PBE0-D3(BJ)/SMD//B3LYP-D4 with no outer waters predicts that the aqueous conversion of [Ga(C3H3O4)(H2O)5]²⁺ (octahedral, singlet, ligand bound by 1 carboxyl O, protonated at carboxyl O) to [Ga(C3H3O4)(H2O)4]²⁺ (octahedral, singlet, ligand bound by 2 carboxyl O, protonated at carboxyl O) (balanced by liquid water; ligand, in any protonation state: malonate) (remark: not checked against measurements) has a standard Gibbs free energy change at 25 °C of 6.7 kJ/mol.

r2SCAN+rVV10 gives the reaction O-Hf(NEtMe)3* + H2O → O-Hf(NEtMe)2(OH)* + HNEtMe (co-reactant's ligand exchange; following O-H* + Hf(NEtMe)4 → O-Hf(NEtMe)3* + HNEtMe; the grafted Hf is bonded to two O of the surface) on hydroxylated monoclinic HfO2(-111) with 2.3×10¹⁴ cm⁻² terminal and 2.3×10¹⁴ cm⁻² bridging OH groups (1.31 nm² cell) a ZPE contribution to the surface reaction barrier Ea, referenced to the adsorbed reactant of -0.09 eV, a zero-point correction to ETS, with the separated reactants as the zero of energy of 0.03 eV, a ZPE correction to the adsorption energy of the unreacted adsorbed state of 0.12 eV and a change in the reaction energy on including ZPE, for separated reactants going to separated products of 0.08 eV.

ωB97X-D3(BJ) predicts that the gas-phase reaction Al(CH3)3 + cyclo[CH2SiH2CH2SiH2] → Al(CH2SiH2CH2SiH2CH3)(CH3)2 (second reactant: a molecular model of a carbosilane ring of two Si; surface modeled: a low-k organosilicate) (remark: the new group bends back onto the metal, which a surface may not allow) has a Hirshfeld atomic charge q(Al) in the product of 0.48 e and a Hirshfeld charge of the reaction-site Si atom in the product of 0.38 e.

scalar-relativistic MP2 gives a single gas-phase pair of neutral H and He atoms (lowest electronic state found, head-on collision, by centre-of-mass energy) (remark: not checked against measurements) a closest-approach distance at 1 eV of 1.254 Å, a closest-approach distance at 3 eV of 0.862 Å, a closest-approach distance at 10 eV of 0.4782 Å, a closest-approach distance at 30 eV of 0.2842 Å, a closest-approach distance at 100 eV of 0.1502 Å and a closest-approach distance at 300 eV of 0.0712 Å.

DFT-r2SCAN gives a Zn atom (neighbours O at 1.96, 2.01 and 2.04 Å; H at 1.69 Å; nearest metal In at 3.10 Å; 1.69 Å from the defect) at an O vacancy holding two H (charge 0; as two H on metals; the missing O was bonded to 2 In and 2 Zn; nearest metals Zn at 1.9 Å, In at 2.2 Å, Zn at 2.5 Å, In at 2.5 Å and Zn at 3.0 Å) in amorphous indium gallium zinc oxide with an atomic ratio of In:Ga:Zn = 3:1:1 (remark: not checked against measurements; a learned potential made the glass; with the core hole its sign may differ) an initial-state Zn 1s core-level binding energy shift relative to the Zn average in the defect-free film of 0.31 eV and an initial-state ΔBE(Zn 1s) vs. the same atom without the defect of 0.46 eV.

r2SCAN+rVV10 predicts that the etch step (*Si)SiCl3 + Cl2(g) → *SiCl + SiCl4(g) (Cl2 breaking the last Si-Si back bond; once the site has reacted with 2 HCl) on Si(100)-(2×1) slab fully H-capped at the dimers, one H per dimer atom (1.18 nm² cell) (remark: not checked against measurements) has an initial-state adsorption energy E_ads (negative values indicate binding) of -0.27 eV and a reaction energy ΔE = E(separated products) − E(separated reactants), best site found of -3.40 eV.

DFT-HSE06 predicts that boron replacing carbon paired with boron replacing carbon (BC–BC) in 3C-SiC (in its lowest form at each charge) (remark: not checked against measurements) has a (1+/0) thermodynamic transition level above the valence band edge of 0.09 eV, a pressure coefficient of the (+1/0) transition level relative to the valence band maximum of 0 meV/GPa and a rate of change with pressure of EC − ET for the (+1/0) level of -3 meV/GPa.

PBE0-D3(BJ)//ωB97X-D3(BJ) predicts that the gas-phase ion-pair formation e⁻ + ZnH(NEt2) → ZnH⁻ + NEt2⁺ (rearranged) + e⁻ (remark: not checked against measurements) has a 0 K thermochemical limit for the reaction of 7.29 eV.

harmonic transition-state theory on RPBE//rev-vdW-DF2 gives CH3NH2(ads) → CH3NH(ads) + H(ads) on Si-terminated IrSi(011) (axes b < a < c) a log10 of the forward rate constant in s⁻¹ at 200 °C of 6.4, a log10 of the forward rate constant in s⁻¹ at 300 °C of 7.5, a log10 of the forward rate constant in s⁻¹ at 400 °C of 8.3, a log10 of the reverse reaction rate per site in s⁻¹ at unit coverages and 300 °C of 6.3 and a log10 of the reactive sticking probability at 300 °C of -1.9.

ωB97M-V//ωB97X-D3(BJ) gives the exit-channel complex of the gas-phase Hf(CH3O)4 + Si2H6 → HfH(CH3O)3 + CH3OSiH2SiH3 ligand exchange (singlet) (remark: not checked against measurements) a ΔH(298 K) relative to separated reactants of 11.2 kJ/mol.

a collision-limit estimate on CCSD(T)//PBE0-D3(BJ) with Lindemann falloff predicts that the gas-phase reaction SiF(CH3)3 → SiF(CH2)(CH3)2 + H (remark: not checked against measurements) has a log10(k_max / s⁻¹) at 300 °C in 100 Pa N2, with k_max an upper bound on the rate constant of -21.0.

ωB97M-V/SMD//B3LYP-D4 with no outer waters predicts that [InCl3(H2O)3] in aqueous solution (distorted octahedral, singlet) has an In partial atomic charge (IAO) of 1.23 e, an average IAO charge per Cl ligand of -0.56 e, a mean IAO charge of the aqua ligands of 0.15 e and a partial charge on the most positive H atom from intrinsic atomic orbital analysis of 0.436 e.

HSE06-D3(BJ)//r2SCAN+rVV10 predicts that the reaction Hf(NEtMe)4 → Hf(NEtMe)3* + NEtMe* (dissociative adsorption) on bare monoclinic ZrO2(-111) (1.33 nm² cell) (remark: r2SCAN+rVV10 missed its lab check on barriers; a lower path may exist; a more strongly bound state lies off this path; crowded by its periodic images) has a forward reaction barrier from the adsorbed state of 0.85 eV and a ΔE‡_overall, largest rise from any state to a subsequent one of 0.85 eV.

HSE06-D3(BJ)//r2SCAN+rVV10 gives MoF6 adsorbed on a-Ta2O5 (4.7 OH/nm²) (1.27 nm² cell) (remark: not checked against measurements; includes a surface proton's move; one patch of a glass that a learned potential made; the slab has a lower form) a molecular adsorption energy (negative if bound) of -1.58 eV.

DFT-r2SCAN gives an O vacancy (charge +1; the missing O was bonded to 1 In and 3 Zn; nearest metals In at 1.9 Å, Zn at 2.2 Å, Zn at 2.5 Å, Zn at 2.5 Å and In at 3.3 Å) in a-In-Zn-O (cation ratio In:Zn = 1:3) (remark: not checked against measurements; a learned potential made the glass; it may ionize in a larger cell; this form is never the stable one in HSE06) a standard deviation of the full EPR spectrum due to In, Ga and H hyperfine splittings of 296.0 mT, a second-moment width √M2 of the full In, Ga and H ESR hyperfine envelope omitting the nucleus with the largest share of M2 of 45.3 mT and a spin-density participation ratio normalised to a cell of about 150 atoms of 0.088.

ωB97M-V//ωB97X-D3(BJ) gives the gas-phase dissociation FeCpH(CO)⁺ (rearranged) → FeCp(CO) + H⁺ (remark: not checked against measurements) a 0 K dissociation energy of 8.84 eV.

r2SCAN on r2SCAN+rVV10 geometries gives a surface Ru atom (bonded to 6 Al and 4 Ru, and to Br of the adsorbate; 0.1 Å above the adsorbate-free surface's top heavy atom; one of 2 alike) beside reacted HBr (split into Br (on Al and Ru) and H (on Ru)) on bare RuAl(110) (coverage 1.00 per nm²) (remark: other products may be lower) a Ru Bader charge (ground state) of -1.56 e and a Bader charge of Ru with the core hole (hole charge included) of -1.42 e.

ωB97M-V/SMD//B3LYP-D4 gives the aqueous oxidation of the Si-H bond of Si(OSiH3)(SiH3)(OH)-H (a cluster model of silicon with oxygen) by HO2⁻ (3 further explicit waters, etchant at 1 mol/L, multistep oxidation) (remark: this method missed its lab check; probably too high, as this functional overestimates saddles with a long O-O bond) a gas-phase electronic term ΔE‡_gas of the Gibbs energy of activation at 25 °C of 47.6 kJ/mol, a solvation part of ΔG_act (continuum model, T = 25 °C) of 10.3 kJ/mol, a ZPE contribution to ΔG‡ at 25 °C of -4.8 kJ/mol, a thermal enthalpy contribution to ΔG‡ at 25 °C of -2.5 kJ/mol and a −TΔS‡ at 25 °C of 8.6 kJ/mol.

DFT-HSE06 predicts that H_i in low-density a-InGaZnO4 (ρ = 5.53 g/cm³) (168-atom sample no. 1) (remark: a learned potential made the glass; the activation energy is too high, to judge by measurements) has a percolation barrier for migration, referenced to the deepest site, charge +1 of 1.24 eV.

ωB97X-D3(BJ) predicts that gaseous IrO2(OH) (name: hydroxodioxoiridium) has a center-to-ligand d_min(Ir–O) of 1.670 Å, a largest Ir–O separation between centre and ligand of 1.879 Å, a smallest O–Ir–O bond angle of 112 deg and a largest O–Ir–O bond angle of 137 deg.

r2SCAN+rVV10 gives tetrakis(dimethylamido)molybdenum adsorbed on a full inhibitor layer of acetic acid (bound by AcOH → C2H3O2* + ½ H2; 5.6 per nm²), less one molecule per cell, on TiN(100) (clean surface) (1.78 nm² cell) (remark: not checked against measurements; its electronic state is in doubt) a molecular adsorption energy (negative if bound) of -1.06 eV.

DFT-r2SCAN gives an O atom (bonded to 3 In at 2.04 to 2.12 Å) in amorphous In-Ga-Zn oxide (In:Ga:Zn = 3:1:2) (defect-free, quenched sample 5) (remark: such values missed their lab check; a learned potential made the glass) a C_Q(¹⁷O) of 3.70 MHz and a quadrupolar asymmetry parameter ηQ of 0.52.

LC-ωPBE-D3(BJ)/SMD//B3LYP-D4 predicts that the breaking of the Ge-Si bond in a cluster model of SiGe, Ge(SiH3)(OH)2-SiH3, on reaction with OH⁻ in the aqueous phase (3 further explicit waters, etchant at 1 mol/L, associative path) (remark: this method missed its lab check; ωB97M-V's barriers for Ge and SiGe are far above those from measured etch rates) has a Gibbs energy of activation at 25 °C taken as the largest increase from the reactants or any preceding minimum of 89.6 kJ/mol and a log10 of the Eyring rate constant per bond (s⁻¹) at 25 °C and 1 M etchant of -2.9.

DFT-PBEsol gives polar orthorhombic (Pca21) ZrO2 with Ca on 3.12% of the cation sites and compensating vacancies on 1.56% of the O sites ((001) film at +1% biaxial strain, one quasi-random Zr31CaO63 cell, single domain, axis 1 the long one and 3 along the polarization as counted from fluorite) (remark: not checked against measurements) an effective d33 of a film clamped by its substrate, along the film normal of -4.90 pm/V.

PBEsol on r2SCAN+rVV10 geometries gives a wurtzite AlN(0001) film sandwiched between two Ag(111) electrodes under short-circuit boundary conditions (8 cation planes thick, fcc Ag strained to fit the film, abrupt single-domain model) (remark: the same calculation in r2SCAN+rVV10 missed its lab check; the electrode is strained by up to 5.3%; an electrode reconstructed; includes any change in the interface's bonding) a switching-induced shift of the electron injection barrier (P away from minus toward the electrode) of 1.17 eV.

ωB97M-V//ωB97X-D3(BJ) gives gaseous TiCl4(OH2) (name: aquatetrachlorotitanium) an energy change of the cation on relaxation from the neutral geometry of -1.07 eV and an energy of the optimised anion relative to the vertically formed anion of -0.63 eV.

TASK on r2SCAN+rVV10 geometries gives V-doped 2H-MoSe2 (P63/mmc, 12.5% of Mo sites substituted, 2.0×10²¹ cm⁻³) (bulk layered crystal, periodic array of neutral dopants, at the undoped r2SCAN+rVV10 lattice, no spin-orbit coupling) (remark: the same calculation in HSE06 missed its lab check; the sampled k-points may miss some valleys) a hole optical mass in the jellium-doped pure host at equal carrier density of 1.03 m_e and an unscreened plasmon energy of the undoped host at matched hole density in a homogeneous neutralizing background of 1.64 eV.

DD-r2SCAN predicts that a missing nitrogen atom (VN) in α-GaN (net spin 0 μB at charge +1 and 1 μB at charge 0) (remark: such values missed their lab check) has an E_abs for electron photoemission to the conduction band from q = 0 (vertical) of 1.22 eV and an Eem^vert (h⁺ capture, initial q = 0) of 2.47 eV.

r2SCAN+rVV10 predicts that HNMe2 adsorbed on bare α-MoO3(010) (coverage 0.77 per nm², intact) (remark: the gap nearly closes, so it's sensitive to the cell and method) has a sum of the net atomic Bader charges over the adsorbate of 0.35 e, an E_vac(after adsorption) − E_vac(before adsorption) of -0.83 eV and an absolute net spin population of the adsorbate from Hirshfeld analysis of 0.33 μB.

harmonic transition-state theory on rev-vdW-DF2 gives the surface reaction MoO2Cl2_ad → MoOCl2_ad + O_ad on Si-terminated MoSi2(112) (tetragonal phase) in the presence of 8.1 coadsorbed Cl per nm² (1.24 nm² cell) (remark: this method missed its lab check on clean surfaces' barriers; the layer has a lower arrangement that the search missed; the surface itself rearranges; the layer rearranges into a higher form than its reference, and a lower one may exist; may include a further rebuilding of the surface; may be too fast, as any rise to the separated fragments isn't counted) a log₁₀ of the reaction probability per gas-surface collision at 300 °C, without blocking by the layer of -0.5.

transition-state theory on HSE06-D3(BJ)//r2SCAN+rVV10 gives the reaction [C2H3O2]* + HfCl4 → Cl* + [C2H3O2]HfCl3 at a full inhibitor layer of acetic acid (bound by AcOH + NH2* → C2H3O2* + NH3; 4.3 per nm²) on a-Si3N4 with an areal density of 4.3 per nm² for NH2 and 4.3 per nm² for NH (1.16 nm² cell, gas at 10 Pa) (remark: not checked against measurements; its edge-sharing tetrahedra may be unusually reactive; one patch of a glass that a learned potential made; the slab has a lower form; with estimated vibrations) a log10(r_net / s⁻¹) per site at 150 °C, competing reactions neglected of -22.0, a log10(r_net / s⁻¹) per site at 250 °C, competing reactions neglected of -15.3 and a log10(r_net / s⁻¹) per site at 350 °C, competing reactions neglected of -10.8.

DFT (LDA) predicts that P21/c-phase HfO2 with 6.25% of cation sites Al, 6.25% of cation sites Sc and 3.12% of O sites vacant to compensate charge (stress-free, one quasi-random Hf28Al2Sc2O62 cell) (remark: not checked against measurements) has an energy relative to the polar orthorhombic Pca2_1 phase of -42.9 meV per formula unit.